Computed values

vdW-DF3-opt2 run on Al2 Ga2 S3 Te3 (#8) finished: average volume per atom = 24.2 Å³/atom
LDA run on Al1 B1 P2 (#115), at 12 GPa finished: average volume per atom = 14.2 Å³/atom
SevenNet-l3i5 (machine-learned potential) run on As3 Ba4 O14 Sb1 (#12) finished: average volume per atom = 14.1 Å³/atom
PET-MAD-S 1.6 (machine-learned potential) run on Al1 Mo1 Nb1 Rh1 (#99) finished: average volume per atom = 15.5 Å³/atom
PBEsol run on Ca1 O6 Ru2 (#162) finished: average volume per atom = 12.4 Å³/atom
HSE06 run on Al1 As1 Ga2 P2 (#164), at 3 GPa finished: average volume per atom = 16.7 Å³/atom
vdW-DF-cx run on S1 Te4 Zn5 (#160) finished: average volume per atom = 27.3 Å³/atom
MACE-MPA-0 (machine-learned potential) run on Ca2Co3Pt (R-3m) finished: average volume per atom = 16.5 Å³/atom
r2SCAN run on Al1 Ni1 Pt2 (#123) finished: average volume per atom = 13.5 Å³/atom
SG4 run on Cd1 Mg1 N2 Rh2 (#123) finished: average volume per atom = 13.4 Å³/atom
HSE06 run on Mo4 Ta1 Ti1 (#65) finished: average volume per atom = 15.8 Å³/atom
HSE06 run on Ag2 Al2 S3 Te1 (#5) finished: average volume per atom = 23.5 Å³/atom